Simulation summary

We ran DFT (PBEsol) on MgCu2SnS4 (P-42m, No. 111) and found that its heat of formation is -0.63 eV atom⁻¹. When Ba2PtZn (Amm2, No. 38) is calculated with DFT (PBEsol), the heat of formation is -0.48 eV atom⁻¹.